compound  case  functional  remark  ε(+4/+2) − E_VBM (monolayer WS2) [eV]
(V_O + 2H) defect near the interface of amorphous HfO2 with a WS2 monolayer  1.1 Å into the a-HfO2 from interface 1  TASK  one site in one model; the passivant doesn't stay bonded at the defect; the defect moves or rebonds away from this site; the same calculation in HSE06 missed its lab check  1.71